First-principles data

PbZnSc2 (No. 123), +1.5% axial strain in the [100] direction / PBEsol / wavenumber of the lowest-lying optical phonon at the Brillouin zone centre (negative if imaginary): 86.23 cm-1